{"compound": "Mg substituting for Si at the coincidence interface of tetragonal WSi2(110) with Ti-terminated TiN(111)", "system": "one solute atom per 0.71 nm², matched at 4:9 surface cells, rotated by 0.2°, TiN strained by 1.2% and 0.4%", "method": "RPBE", "remark": "the same calculation in r2SCAN missed its lab check; an idealized interface, with no sites tried inside the TiN; the conductor would break within itself first", "Rice-Wang strengthening energy per solute atom (positive = strengthening, negative = embrittling), solute remaining on the WSi2 surface [eV]": -1.00}
{"compound": "VAl3", "space_group": "I4/mmm", "system": "D022 structure, in tension along [100], other stresses relaxed", "method": "r2SCAN meta-GGA", "remark": "run without spin, though a magnetic state lies lower at the highest stress", "interatomic distance of the most elongated V-Al neighbor pair at 12.5% strain in tension [Å]": 2.995}
{"compound": "diamond-cubic germanium", "system": "divacancy (V2) (VGe–VGe), net spin 1 μB at charge -1 and 2 μB at charge -2", "method": "HISS", "remark": "the spin is unsure", "mass-weighted lattice relaxation ΔQ between the -1 and -2 charge states [amu^½ Å]": 3.29, "maximum atomic displacement between charge states -1 and -2 [Å]": 0.30}
{"compound": "N diffusion along the Σ13 symmetric tilt grain boundary of bcc Mo with boundary plane (431) and tilt axis [-111]", "method": "RPBE", "remark": "the same calculation in r2SCAN missed its lab check", "barrier to interstitial diffusion of N along [-111] [eV]": 0.84, "barrier to interstitial diffusion of N along [2-57] [eV]": 1.13}
{"compound": "amorphous InGaO_x (In/Ga = 2/1)", "system": "O atom (bonded to 3 In and 1 Ga; 3.20 Å from the defect) at an O vacancy with one H 4.4 Å away (charge +1; as H on metal; the missing O was bonded to 1 In and 2 Ga; the metals nearest to the vacant site are Ga at 2.1 Å, Ga at 2.5 Å, In at 2.7 Å, In at 3.1 Å and Ga at 3.2 Å)", "method": "r2SCAN meta-GGA", "remark": "not checked against measurements; a learned potential made the glass; without the cell's charged background, about 0.2 eV higher per unit of positive charge; with the core hole its sign may differ", "ΔE_B(O 1s, initial state) with respect to the pristine-film O average [eV]": 0.33, "initial-state O 1s core-level binding energy shift relative to the same atom in the defect-free structure [eV]": 0.26}
{"compound": "alpha-quartz silica", "space_group": "No. 154", "system": "germanium substituting for silicon adjacent to tin substituting for silicon (GeSi–SnSi), charge -1, spin 1/2, about C1 symmetry, nucleus: O with 1 Si at 1.59 Å and 1 Sn at 2.02 Å, 2.02 Å from the atom with the most spin", "method": "HSE06 hybrid DFT", "remark": "a lower, rearranged state exists; the sign means little, as η is near 1", "¹⁷O quadrupole coupling constant [MHz]": 3.77, "η_Q": 0.99}
{"compound": "cubic trinickel silicide (Ni3Si)", "space_group": "No. 221", "system": "cobalt substituting for silicon (CoSi)", "method": "r2SCAN meta-GGA", "remark": "not checked against measurements", "dissolution energy of Co with elemental bulk Co and Si as reference states [eV]": 2.28}
{"compound": "NH2/NH-terminated β-Si3N4(0001) (6.0 NH2/nm², 6.0 NH/nm²)", "system": "etch step (*N)2(*NH)SiCl + Cl2(g) → (*N)(*NH)SiCl2 + *NCl (Cl2 breaking the Si-N back bond (to *N)), 1.50 nm² cell", "method": "r2SCAN+rVV10", "remark": "charges from the smooth valence density", "total Bader charge of the gas-derived atoms in the adsorbed product state [e]": -0.80}
{"compound": "sinoite (disilicon dinitride oxide)", "system": "aluminum substituting for silicon adjacent to a vacant nitrogen site (AlSi–VN), charge 0, C1 symmetry, atom: the defect's Al, with 1 O and 2 N as neighbours", "method": "RPBE at r2SCAN's lattice", "highest local vibrational mode (LVM) frequency with only this atom allowed to move [cm^-1]": 619}
{"compound": "bare Rh(111)", "system": "C atom (bonded to 2 H and 2 C; one of 2 alike) of intact adsorbed Ru(EtCp)2, coverage 1.01 per nm²", "method": "RPBE ΔSCF on r2SCAN+rVV10 geometries", "remark": "not checked against measurements; partly dissociated, with a bond stretched by over 18%", "core-level C 1s binding-energy shift (relative to C bonded to 2 H and 2 C in gaseous Ru(EtCp)2, after adding the adsorbate-free surface's work function) [eV]": -0.58}
{"compound": "cubic boron nitride (BN)", "space_group": "No. 216", "system": "carbon substituting for nitrogen adjacent to magnesium substituting for boron (CN–MgB), charge +1, spin 1/2, about C1 symmetry, nucleus: N with 4 B at 1.55 to 1.57 Å, 2.39 Å from the atom with the most spin", "method": "r2SCAN on HSE06 geometries", "remark": "probably depends on the cell's size; in a test radical the isotropic part was over 25% off the all-electron value", "a_iso(¹⁴N) [MHz]": 5.20, "dipolar hyperfine coupling T of ¹⁴N (A∥ = A_iso + 2T) [MHz]": 3.31}
{"compound": "amorphous InGaO_x (In/Ga = 3/1)", "system": "In atom (bonded to 6 O; 3.98 Å from the defect) at interstitial H (charge -1; as H on metal; nearest metals In at 1.8 Å, In at 2.1 Å, In at 2.8 Å, In at 2.9 Å and In at 3.5 Å)", "method": "r2SCAN meta-GGA", "remark": "not checked against measurements; a learned potential made the glass; usually not the lowest form at this charge; without the cell's charged background, about 0.2 eV higher per unit of positive charge; with the core hole its sign may differ", "ΔE_B(In 1s, initial state) with respect to the pristine-film In average [eV]": 0.56, "initial-state In 1s core-level binding energy shift relative to the same atom in the defect-free structure [eV]": 0.07}
{"compound": "Si-C bond rupture in the Si(OH)3-C2H5 model cluster by HF2⁻(aq), representing a pristine or plasma-processed low-k film", "system": "3 further explicit waters, etchant at 1 mol/L, associative path", "method": "ωB97M-V/C-PCM//B3LYP-D4", "remark": "this method missed its lab check", "Gibbs free energy barrier at 25 °C (largest rise from the reactants or any preceding minimum) [kJ/mol]": 165.5, "log10 of the Eyring rate constant per bond (s⁻¹) at 25 °C and 1 M etchant": -16.2}
{"compound": "gas-phase abstraction Sn(N(CH3)2)4 + OH → Sn(CH3NCH2)(N(CH3)2)3 + H2O", "method": "r2SCAN-D4//ωB97X-D3(BJ)", "enthalpy change from reactants to products at 298 K [kJ/mol]": -120.4}
{"compound": "3C-SiC", "space_group": "F-43m", "system": "Au on Si's site, 3C polytype, charge +1, spin 1, about C1 symmetry", "method": "r2SCAN on HSE06 geometries", "remark": "the ground state is unsure", "summed spin population Σρ(Au) [electrons]": 0.36, "summed spin population Σρ(C) [electrons]": 1.48, "summed spin population Σρ(Si) [electrons]": 0.15}
{"compound": "Si0.5Ge0.5(100)-(2×1), with one Cl on each dimer atom", "system": "Xe atom (no bond to the surface) of reacted XeF2 (split into Xe (with no bond to the surface), F (on Ge and Si) and F (on Si)), coverage 0.82 per nm²", "method": "r2SCAN on r2SCAN+rVV10 geometries", "remark": "one random arrangement of the alloy; other products may be lower", "initial-state Bader charge of Xe (no core hole) [e]": 0.01, "Bader atomic charge q(Xe) in the core-hole final state, hole charge counted [e]": 0.98, "extra electrons in the adsorbate's Bader volumes with the core hole relative to the ground state (overestimate of charge transfer)": 0.05}